Computed values

formula & symmetry & system & functional & result \\
\hline
HfPtSe3Te & Pm & I substituting for Se (site 1 of 3), 8.33% I & r2SCAN+rVV10 & density of states within about 0.4 eV of the Fermi energy 0.298 states/eV per atom \\
SrCaBr4 & R-3m & - & MACE-MPA-0 (machine-learned potential) & elastic stiffness c44 19.61 GPa; highest phonon frequency at q = 0 for the cell used in the calculation 142.8 cm⁻¹ \\